Simulation summary

The reaction MoO2Cl2 → MoO2Cl* + Cl* on hydroxyl-covered (-111) face of monoclinic-phase HfO2 with 2.3 singly coordinated and 2.3 bridging OH species per nm² (lateral cell area 1.31 nm², under 10 Pa of gas) was studied in transition-state theory on r²SCAN+rVV10 (remark: this method missed its lab check on sticking probabilities; no saddle was found; other bonds change too; the product can fall back, so it assumes a further step that takes 1 s), where its log10 of the net rate per site in s⁻¹ at 150 °C, ignoring competing reactions equals 0.0, its log10 of the net rate per site in s⁻¹ at 250 °C, ignoring competing reactions equals 0.2, its log10 of the net rate per site in s⁻¹ at 350 °C, ignoring competing reactions equals 0.4 and its log10 of the net rate per site in s⁻¹ at 450 °C, ignoring competing reactions equals 0.5.